ordered Zr0.5Ti0.5SnSSe3 [Cm, no. 8] was studied in optB88-vdW (remark: doubtful: the gap is so narrow that the bands may be inverted), where its electron band mass equals 0.60 m0.
Within DFT-PBEsol, HfSc2O5 [Cmcm, no. 63] is found to have a static relative permittivity of 13.
Hf2CSe [R-3m, no. 166] was studied in r²SCAN-L, where its electronic density of states near the Fermi level (within about 0.2 eV) equals 0.299 states/eV per atom and its Fermi-surface average of vF equals 3.496 10⁵ m/s.
Within DFT-PBEsol, Cs3Ta2BiO9 [P-3m1] (remark: doubtful) is found to have a relative permittivity εr (electronic contribution, averaged over directions) of 8.110 and a zero-frequency electronic refractive index (directional average) of 2.848.
Zr3SeTe5 [P3m1, no. 156] was studied in HSE12, where its electronic density of states near the Fermi level (within about 0.2 eV) equals 0.098 states/eV per atom.
Within hybrid DFT (HSE06), VGeSb [I4mm, no. 107] is found to have a mean atomic volume of 17 Å3/atom.
Within GFN1-xTB (tight binding), Ga2In2BAs5 [I-4m2, no. 119] is found to have a wavenumber of the lowest-lying optical phonon at the Brillouin zone centre (negative if imaginary) of -31.64 cm^-1.
Within PET-OMat-S (machine-learned potential), Ta3TiSi2 [Fmm2, no. 42] (+1.5% equibiaxial strain in (001), other strain components zero) is found to have a wavenumber of the lowest-lying optical phonon at the Brillouin zone centre (negative if imaginary) of 98.19 cm^-1.
Experiment gives ZrO2 (monoclinic, P21/c) a thermal conductivity of 7.1 W/(m K) (ceramic, 298 K, undoped). monoclinic ZrO2 [P21/c, no. 14] (uniaxial strain ε = -2.4% along [010]) was studied in DFT-PBEsol, where its wavenumber of the lowest-lying optical phonon at the Brillouin zone centre (negative if imaginary) equals 80.52 cm^-1, its isotropic average of the lattice thermal conductivity tensor at room temperature equals 10.56 W/m-K and its average lattice thermal conductivity of the isotopically pure crystal at room temperature equals 10.66 W/m-K.
CoSi [Immm, no. 71] (strained +3.38% in shear between [010] and [001]) was studied in hybrid DFT (HSE06), where its electronic density of states near the Fermi level (within about 0.2 eV) equals 0.203 states/eV per atom, its Fermi-surface average of vF equals 5.076 10⁵ m/s, its ΔE vs. the undeformed cell equals 5.690 meV atom⁻¹ and its stress in shear equals 4.830 GPa.
Sn2VTa [Imm2, no. 44] was studied in DFT (r2SCAN), where its mean atomic volume equals 22 Å3/atom.
Within PET-MAD-S 1.6+D3(BJ) (machine-learned potential), YHBr2 [P63/mmc, no. 194] ((0001) plane strained biaxially by -1.2%) is found to have a mean atomic volume of 22 Å3/atom.
ZnAgAu2 [Cmmm, no. 65] was studied in SCAN+rVV10, where its formation energy equals -0.2 eV/atom.
BaSrAgGe [R3m] was studied in DFT-PBEsol, where its wavenumber of the lowest-lying optical phonon at the Brillouin zone centre (negative if imaginary) equals 64.64 cm^-1.
ZnGaAlSeS2Te [P1] was studied in vdW-DF3-opt2, where its calculated Eg equals 1.4 eV.
Within rev-vdW-DF2, ordered Ge0.375Si0.625 [P-4m2, no. 115] ((110) plane strained biaxially by +3.6%) is found to have a mean atomic volume of 22 Å3/atom.
When unstrained Ni0.75Mn0.25 (Pm-3m) is measured, the saturation moment per atom is 1.02 μB (atomically ordered). Within rVV10+SOC, Cu3Au-type Ni3Mn (uniaxial strain ε = +1% along [110]) is found to have a net magnetization of 1.2 μB per atom.
BaSrN2Cl [P-1] was studied in hybrid DFT (HSE06), where its excess enthalpy over a mechanical mixture of C2/c Sr2N2Cl and C2/c Ba2N2Cl equals 11.40 meV atom⁻¹.
CuGaSeTe [I212121] (+2.4% biaxial strain in the (100) plane) was studied in PET-OMat-S+D3(BJ) (machine-learned potential), where its ΔE vs. the undeformed cell equals 5.297 meV atom⁻¹ and its mean biaxial stress (tension positive) equals 1.460 GPa.
Within DFT-PBEsol, ordered Hf0.25Ti0.5Zr0.25O2 [Imm2, no. 44] is found to have a formation energy of -3.3 eV/atom.
Zn3Cd2MgS6 [Cm, no. 8] was studied in DFT (r2SCAN), where its calculated Eg equals 2.2 eV.
K2RbF3 [Immm, no. 71] was studied in DFT-PBEsol, where its maximum phonon frequency at Γ (simulation cell) equals 310.0 cm^-1.
Within DFT-PBEsol, Al2Lu6O [Fm-3m, no. 225] is found to have a wavenumber of the lowest-lying optical phonon at the Brillouin zone centre (negative if imaginary) of 41.55 cm^-1.
PbAgRbF6 [P312, no. 149] was studied in hybrid DFT (HSE06), where its formation energy equals -2.1 eV/atom.